Simulation summary

Calculations on hafnium orthosilicate (HfSiO4) in P6_3mc, No. 186 with MACE-MPA-0 (machine-learned potential) yield a ΔHf of -3.19 eV/atom. As measured, HfSiO4 (hafnon (zircon structure), I41/amd) has a formation enthalpy of -2050.6 kJ/mol (298 K, drop solution calorimetry).
Calculations on BeCN2 in I-4m2, No. 119 with RPA@r²SCAN yield a ΔHf of -0.47 eV/atom.